Computed values

[ωB97M-V/SMD//B3LYP-D4] first transition state for Al-O bond cleavage by HF with H₃O⁺ in the Al₂O₃ cluster model Al(OH)F(H₂O)-OAl(OH)₂(H₂O) in water, 3 further explicit waters, etchant at 1 mol/L, its parts already together, a path on which the metal first binds the new group; at this point: Al-F forms: Al-O Wiberg bond order (bond to the leaving group) = 0.44, intrinsic atomic orbital charge on the central Al = 1.56 e, intrinsic atomic orbital charge on the leaving O = -0.88 e, Al-F Wiberg bond order (forming bond) = 0.12
[ωB97M-V/SMD//B3LYP-D4] second transition state of Al-O bond rupture in the wet etching of Al₂O₃ by aqueous HF₂⁻ (cluster model AlCl₂(H₂O)-OAl(OH)₂(H₂O)), 3 further explicit waters, etchant at 1 mol/L, a path on which the metal first binds the new group; at this point: Al-F forms and H transfer: Al-O Wiberg bond order (bond to the leaving group) = 0.39, intrinsic atomic orbital charge on the central Al = 1.25 e, intrinsic atomic orbital charge on the leaving O = -0.89 e, Al-F Wiberg bond order (forming bond) = 0.09